DFT results

According to r2SCAN, lanthanum yttrium niobium oxide (LaYNb2O8) in P2 has a conduction-band effective mass of 1.88 mₑ. At the LAK level, strontium ruthenium tin oxide (Sr2RuSnO6) in P4/mmm shows a magnetic moment per atom of 0.20 μB per atom. At the revTPSS level, Sb3B5As8 in Pm (remark: doubtful: the average over energy may be far from the value at the Fermi level itself, and can even change the other way) shows a density of states within about 0.4 eV of the Fermi energy of 0.180 states/eV per atom. According to LDA, MgAl intermetallic in P2/m has a density of states within about 0.2 eV of the Fermi energy of 0.453 states/eV per atom.